Task: estimate the r2SCAN+rVV10 on r2SCAN geometries result for the recoil ejection of Ge from the surface of bare Si0.5Ge0.5(100), with buckled dimers (p(2×2)) (kick 50° from the outward normal at a random open azimuth to the Ge atom, which has 2 Ge-Ge and 1 Ge-Si bonds to the surface and is outermost, 1.22 nm² cell at 0 K) (remark: not checked against measurements).
Answer: energy required to fully detach neutral Ge without re-optimisation of any atomic positions 5.62 eV